Task: estimate the DFT (r2SCAN) result for TiSi3NbC5 [P3m1, #156] (uniaxially strained by -1% along [0001]).
Answer: computed Eg 0.0 eV